First-principles data

With SG4, we obtain for the (110) face of tetragonal Y$_{3}$PdZn$_{2}$ in P4/mmm (9.9 Å slab) a DOS near E$_{F}$ (about ±0.2 eV) of 0.855 states/eV per atom.
Calculations on cubic SrPdSi in P2$_{1}$3 with SCAN+rVV10 yield a DOS near E$_{F}$ (about ±0.4 eV) of 0.285 states/eV per atom.
With BEEF-vdW, we obtain for the (11$\bar{2}$0) face of rhombohedral Ga$_{4}$N$_{3}$P in R3m (8.3 Å slab) an ionization potential of 5.14 eV.
Calculations on the (11$\bar{2}$0) face of rhombohedral Fe$_{3}$Ga$_{2}$ in R$\bar{3}$m (6.1 Å slab) with PBEsol+DMFT yield a largest long-lived d-shell local moment in the paramagnetic state of 2.101 Bohr magnetons and a max. instantaneous d moment of 2.501 Bohr magnetons.
Calculations on tetragonal Cu$_{8}$Sb in I4/mmm with PET-MAD-S 1.6 (machine-learned potential) yield a C$_{44}$ of 59.07 GPa, a polycrystalline Poisson's ratio ν (Hill average) of 0.343, an isotropic aggregate V$_{P}$ of 4.359 km s⁻¹, a S-wave velocity of the polycrystalline material of 2.130 km s⁻¹ and a Θ$_{D}$ (elastic) of 304.8 K.
Calculations on monoclinic MgHgZn$_{2}$Se$_{2}$S$_{2}$ in Cm with vdW-DF-C09 (remark: doubtful) yield a directionally averaged hole effective mass (harmonic mean) of 0.390 mₑ.
With SevenNet-0 (machine-learned potential), we obtain for neutral antisite Pd on the In sublattice (PdIn) in tetragonal PdCu$_{2}$In in P4/mmm (32-site supercell, all Δμ = 0 relative to the elemental phases) a formation energy of 0.17 eV.
Calculations on a Pt-on-Fe substitution (PtFe) in tetragonal YFe$_{2}$SiP in I4mm (1/10 substitution) with DFT-LDA yield a DOS near E$_{F}$ (about ±0.4 eV) of 0.562 states/eV per atom.
Calculations on monoclinic Cu$_{2}$Ni$_{5}$ in C2/m with MACE-MPA-0 (machine-learned potential) yield a modulus of rigidity (Hill average) of 77.12 GPa, a Young's modulus E in the Hill approximation of 201.7 GPa, a largest normal-mode wavenumber at the simulation cell's Brillouin-zone center of 249.0 cm^-1, a polycrystalline Poisson's ratio ν (Hill average) of 0.308, an isotropic aggregate V$_{P}$ of 5.583 km s⁻¹ and a S-wave velocity of the polycrystalline material of 2.942 km s⁻¹.
Calculations on a neutral vacant Co site (VCo) (site 1 of 3) in tetragonal MnCo$_{5}$Al$_{4}$ in P4/mmm (supercell of 40 atoms) with GGA-PBEsol yield a DOS near E$_{F}$ (about ±0.4 eV) of 0.579 states/eV per atom, a spin polarization near the Fermi level of 35.94 %, a net spin magnetisation per cell of 17.5 Bohr magnetons and a largest atomic spin magnetic moment of 2.614 Bohr magnetons.
With MACE-MPA-0 (machine-learned potential), we obtain for the (10$\bar{1}$1) face of rhombohedral Pd$_{3}$Zn$_{2}$Al$_{2}$ in R$\bar{3}$m (10.8 Å slab) an E$_{surf}$ of 1.27 J m-2.
Calculations on a sheet of Ge2Si10H3 (with Cl for the outermost H) with HSE06 hybrid DFT yield a CBM depth below vacuum of 4.98 eV.
Calculations on rhombohedral Mg$_{2}$PbMnO$_{6}$ in R3 with PBEsol0 yield a calculated widest DOS gap near the Fermi level E$_{F}$ of 3.444 eV, a calculated highest occupied to lowest unoccupied eigenvalue gap of 3.444 eV and a largest atomic spin magnetic moment of 2.793 Bohr magnetons.
Calculations on a Ti-on-Ni substitution (TiNi) in 2H-barium nickelate (1/6 substitution) with HSE06 hybrid DFT (remark: doubtful: it includes the strain energy of another functional's geometry) yield a substitution energy of -6.79 eV.
Calculations on Sr4Cu4ScAl3N4 in I4mm with r2SCAN+D3(BJ)-ATM+SOC (remark: doubtful: it includes the strain energy of another functional's geometry) yield a SrCuAlN–SrCuScN mixing energy (P4/nmm endmembers as reference) of 1.286 meV per atom.
Calculations on the (010) face of orthorhombic VPd$_{5}$ in Cmmm (22.8 Å slab) with HISS yield a vacuum work function of 4.88 eV.